formula	space group	case	method	result
NbMo	Cmmm	at 16 GPa	LDA	density of states within about 0.2 eV of the Fermi level 0.550 states/eV per atom; mean Fermi velocity 8.759 10⁵ m/s
rock-salt LaSe	Fm-3m	-	PBEsol	density of states within about 0.2 eV of the Fermi level 0.509 states/eV per atom; mean Fermi velocity 8.402 10⁵ m/s; shear modulus (Hill average) 31.28 GPa; Young's modulus (Hill average) 82.75 GPa; elastic constant C11 194.1 GPa; elastic constant C12 19.59 GPa
VSnS₄	-	two-dimensional crystal	LDA (VWN)	density of states within about 0.2 eV of the Fermi level 0.483 states/eV per atom; spin polarisation near the Fermi level 23.59 %; largest spin moment on one atom 0.497 μB
BiSe	Fm-3m	-	PBE+D4	density of states within about 0.2 eV of the Fermi level 0.727 states/eV per atom; mean Fermi velocity 9.832 10⁵ m/s
ZrCrN₂	P4/mmm	+2.25% biaxial strain in the (001) plane	PBE	density of states within about 0.2 eV of the Fermi level 0.392 states/eV per atom; mean Fermi velocity 5.204 10⁵ m/s; spin polarisation near the Fermi level 34.59 %; largest spin moment on one atom 2.899 μB; energy relative to the unstrained cell 15.82 meV/atom; mean in-plane stress, positive in tension 9.746 GPa
SrCaRu2O6	I-42m	-	PBE	density of states within about 0.2 eV of the Fermi level 0.461 states/eV per atom; spin polarisation near the Fermi level -45.57 %; largest spin moment on one atom 1.333 μB
LaZnSbS	P4/nmm	-4.5% biaxial strain in the (100) plane, other dimensions held	r²SCAN	density of states within about 0.2 eV of the Fermi level 0.092 states/eV per atom; energy relative to the unstrained cell 33.39 meV/atom; mean in-plane stress, positive in tension -5.205 GPa
Ni6BAs2	P-62m	on the lattice of Ni6BSi2	RPBE	density of states within about 0.2 eV of the Fermi level 0.189 states/eV per atom
KCo₂SbAs	I4mm	-1.5% uniaxial strain along [001]	LDA	density of states within about 0.2 eV of the Fermi level 0.441 states/eV per atom
Mn₆ZnAlC₂	P4/mmm	-	WC	density of states within about 0.2 eV of the Fermi level 0.809 states/eV per atom; spin polarisation near the Fermi level -39.14 %; largest spin moment on one atom 2.107 μB
GeSi3C3Sn	Pmm2	-1.5% uniaxial strain along [100]	GFN1-xTB (tight binding)	density of states within about 0.2 eV of the Fermi level 0.184 states/eV per atom; energy relative to the unstrained cell 1.852 meV/atom; uniaxial stress, positive in tension -3.164 GPa
Li₂InSn	P6₃/mmc	at 2 GPa	PBE	density of states within about 0.2 eV of the Fermi level 0.499 states/eV per atom